Simulation summary

| formula | case | functional | remark | result |
|---|---|---|---|---|
| scission by HF(aq) with H3PO4(aq) of the Si–N bond in the Si(NH2)F2-NHSiH3 cluster model of SiN_x | 3 extra explicit H2O, [preassociated etchant] = 1 M, associative mechanism | PBE0-D3(BJ)/SMD//B3LYP-D4 | this method missed its lab check; no saddle was found, so a constrained structure stands in for it; in ωB97M-V/SMD it lies below a neighboring minimum, so is no barrier from that side | free energy of the Si–O bond-breaking transition state TS4 relative to the isolated reactants at 25 °C -20.8 kJ mol⁻¹ |
| Si-Si bond cleavage in SiH2(NH2)-SiH3 by HF in aqueous solution (Si-rich SiN_x cluster model) | 1 M etchant, 3 more waters treated explicitly, associative channel | PBE0-D3(BJ)/SMD//B3LYP-D4 | this method missed its lab check; in ωB97M-V/SMD it lies below a neighboring minimum, so is no barrier from that side | fourth transition-state free energy with respect to infinitely separated reactants (2 hydrogen transfers, 25 °C) 26.4 kJ mol⁻¹ |
| Si–O bond cleavage in SiF3-OSiH3 (a cluster model of SiO2) by aqueous NH2OH attacking through its O atom | 1 M etchant, 3 more waters treated explicitly, associative channel | r2SCAN-D4/SMD//B3LYP-D4 | this method missed its lab check; in ωB97M-V/SMD it lies below a neighboring minimum, so is no barrier from that side | fourth transition-state free energy with respect to infinitely separated reactants (2 hydrogen transfers, 25 °C) 1.6 kJ mol⁻¹; G_rel (TS5, H transfer, 25 °C, zero at separated reactants) 1.8 kJ mol⁻¹ |
| the aqueous cleavage of the Ta-O bond of TaO(OH)2-OTaO(OH)2 (a cluster model of Ta2O5) by HO2⁻ (keeping its O-O bond) | 3 further explicit waters, etchant at 1 mol/L, a path on which the metal first binds the new group | ωB97M-V/SMD//B3LYP-D4 | this method missed its lab check; includes the metal's uptake of water; the metal may hold too few waters; forms with a further bridge, which can be much lower, were left out | fourth transition-state free energy with respect to infinitely separated reactants (2 hydrogen transfers, 25 °C) -106.5 kJ mol⁻¹; ΔG(INT4) vs. separated reactants, bond intact and a new non-water ligand on the metal, 25 °C -159.1 kJ mol⁻¹; relative Gibbs energy of the post-reaction complex (25 °C, separated reactants as zero) -130.5 kJ mol⁻¹ |